MnGeF4 in Pmn21, orthorhombic; r2SCAN+U; heat of formation -2.51 eV per atom
NaGe2VO6 in C2/c; r2SCAN+U; heat of formation -2.14 eV per atom